compound, symmetry, method, real part of the complex refractive index at 589 nm with excitonic effects
CaH4O2Br2, No. 12, HSE06+BSE, 1.773
InBrF, No. 12, G0W0+BSE, 2.182